Calculated properties

RbCoPu2S4 (Cmcm); r2SCAN meta-GGA; Co quadrupolar coupling constant CQ (absolute value) 13.7 MHz; position of the highest-frequency peak in the cobalt NQR spectrum 2.84 MHz